{"formula": "interstitial H near the interface of SiO2 on Si(001) (model 2)", "case": "7.0 Å into the Si from interface 2, bonded to 2 Si at charge +1, bonded to 1 Si at charge -1", "xc": "TASK", "remark": "one site in one model; a metastable level in HSE06; its depth differs with its charge; the same calculation in HSE06 missed its lab check", "E_t − E_v (0/-1), Si [eV]": 0.62}